| compound | system | method | remark | binding energy of the Cu 2p3/2 photoemission line (zero at the Fermi level, calibrated using one measured line) [eV] | Cu 2p3/2 CLS relative to the substrate component [eV] |
|---|---|---|---|---|---|
| pristine copper (111) substrate | surface Cu atom (bonded to 9 Cu, and to O of the adsorbate; 0.1 Å above the adsorbate-free surface's top heavy atom; one of 2 alike) beside intact adsorbed MoO2Cl2, coverage 1.14 per nm² | PBEsol ΔSCF on r2SCAN+rVV10 geometries | its lab check passed, but had no case like this; partly dissociated, with a bond stretched by over 18%; at best metastable, as a reacted form is lower | 932.56 | -0.25 |